Within r2SCAN, Ca6Pb2N (#225) is found to have a colour CIELAB (L*) of 75, a colour CIELAB (a*) of -3, a colour CIELAB (b*) of 5 and a colour CIELAB (C*) of 6.
Within r2SCAN, BiZrO4 (Cmmm) is found to have a colour CIELAB (L*) of 49, a colour CIELAB (a*) of -5, a colour CIELAB (b*) of -7 and a colour CIELAB (C*) of 8.